formula & system & method & remark & log10 of the reactive sticking coefficient at 300 °C, neglecting site blocking by the layer \\
\hline
the reaction CH3CH(CH3)OH* → CH3C(CH3)OH* + H* on Ir(111) precovered with 1.9 (Cp) per nm² & 1.61 nm² cell & harmonic transition-state theory on optB88-vdW//rev-vdW-DF2 & the same calculation in rev-vdW-DF2 missed its lab check on clean surfaces' barriers; the layer has a lower arrangement that the search missed; any barrier to entering the layer is left out; may be too fast, as any rise to the separated fragments isn't counted & -3.8 \\
the reaction CH3CH2OH* → CH2CH2OH* + H* on Rh(111) precovered with 1.9 (Cp) per nm² & 1.57 nm² cell & harmonic transition-state theory on RPBE//rev-vdW-DF2 & any barrier to entering the layer is left out & -14.7 \\
HI(a) → H(a) + I(a) on the Ru(0001) surface predosed with chlorine to a coverage of 6.9 atoms/nm² & 1.02 nm² cell & harmonic transition-state theory on rev-vdW-DF2 & this method missed its lab check on clean surfaces' barriers; any barrier to entering the layer is left out & -1.1 \\
the reaction N2H4* → 2 NH2* on Mo(321) precovered with 2.4 (Cp) per nm² & 1.67 nm² cell & harmonic transition-state theory on RPBE//rev-vdW-DF2 & the layer has a lower arrangement that the search missed; any barrier to entering the layer is left out & -2.9 \\